First-principles data

We ran harmonic transition-state theory on r2SCAN+rVV10//rev-vdW-DF2 on the reaction PhEt* → cyclo[C(CHCH3)CHCHCHCHCH]* + H* on Mo(321) (PhEt: ethylbenzene) (remark: the same calculation in rev-vdW-DF2 missed its lab check on barriers) and found that its log10(k<sub>1</sub>/s⁻¹), forward step, T = 200 °C is 11.8, its log10(k<sub>1</sub>/s⁻¹), forward step, T = 300 °C is 12.0, its log10(k<sub>1</sub>/s⁻¹), forward step, T = 400 °C is 12.2, its log10 of the reverse reaction rate per site in s⁻¹ at unit coverages and 300 °C is 1.8 and its log10 of the reactive uptake coefficient per gas-surface collision at T = 300 °C is 0.0.
When the reaction Ru(cod)* → Ru* + cod* on Ru(0001) (cod: 1,5-cyclooctadiene) is calculated with harmonic transition-state theory on RPBE//rev-vdW-DF2 (remark: DFT didn't follow the whole path), the log10(k<sub>1</sub>/s⁻¹), forward step, T = 200 °C is -3.3, the log10(k<sub>1</sub>/s⁻¹), forward step, T = 300 °C is -0.5, the log10(k<sub>1</sub>/s⁻¹), forward step, T = 400 °C is 1.5 and the log10 of the reverse reaction rate per site in s⁻¹ at unit coverages and 300 °C is 5.2.